DFT results

## FrAmS$_{2}$O$_{8}$ (space group P$\bar{1}$)
r2SCAN meta-GGA results
number of electrons in occupied 6d states per Am atom: 1.1
occupied Am 6d band center relative to the valence band maximum: -5.90 eV
number of electrons in occupied 5f states per Am atom: 6.2
occupied Am 5f band center relative to the valence band maximum: -0.62 eV
number of electrons in occupied 3p states per S atom: 1.2
occupied S 3p band center relative to the valence band maximum: -7.67 eV

## Hg$_{2}$MgCs$_{2}$Te$_{4}$ (space group C2/m)
r2SCAN+rVV10 results
average net Bader charge per Cs atom: 0.76 e
average net Bader charge per Mg atom: 1.63 e
average net Bader charge per Hg atom: 0.12 e
average net Bader charge per Te atom: -0.85 e

## Ba2SrPbSe4 (space group P2/m)
r2SCAN+rVV10 results
calculated band-gap energy: 2.42 eV

## C$_{7}$H$_{8}$N$_{4}$S (space group P2$_{1}$)
r2SCAN+rVV10 results
elastic modulus c$_{46}$: -1.3 GPa

## Li2TlAsBr6 (space group R-3)
r2SCAN+rVV10 results
splitting of the top two valence bands: 1.00 eV

## UCs$_{2}$O$_{2}$Cl$_{4}$ (space group C2/m)
r2SCAN+rVV10 shifted to the HSE06 gap results
n at 589 nm along the indicatrix axis 44° from the crystallographic c axis: 1.73
refractive index at 589 nm for light polarized at 33° to a: 1.76
index of refraction along b at a wavelength of 589 nm: 1.77
experiment: refractive index = 1.687 (at 589 nm, greatest principal value)

## YP$_{2}$ (space group P2$_{1}$/c)
r2SCAN meta-GGA results
average net Bader charge per Y atom: 1.81 e
average net Bader charge per P atom: -0.90 e

## Zn$_{11}$Ir$_{2}$ (space group I$\bar{4}$3m)
r2SCAN meta-GGA results
shear elastic modulus: 53.4 GPa
tensile modulus: 140 GPa
Poisson's coefficient ν: 0.31
ρ: 9.99 g/cm³
bulk modulus −V(∂P/∂V): 123 GPa
universal anisotropy index A^U: 0.21

## Sc$_{2}$BiNa$_{3}$Se$_{6}$ (space group C2/m)
r2SCAN meta-GGA results
mean atomic volume: 24.3 A^3/atom

## BaMgRhGa2 (space group P4/mmm)
r2SCAN meta-GGA results
resistivity–mean free path product along the worst axis: 29.9 ×10⁻¹⁶ Ω m²
current spin polarization: 30 %

## Ni$_{6}$Mg$_{5}$Si (space group Immm)
r2SCAN meta-GGA results
ε′(633 nm): -4.7
imaginary part of the dielectric constant at a wavelength of 633 nm: 12

## MgBiO$_{2}$F (space group P4mm)
r2SCAN meta-GGA results
average QTAIM atomic volume of Bi: 20.9 Å³
average QTAIM atomic volume of Mg: 4.8 Å³
average QTAIM atomic volume of O: 14.8 Å³
average QTAIM atomic volume of F: 15.8 Å³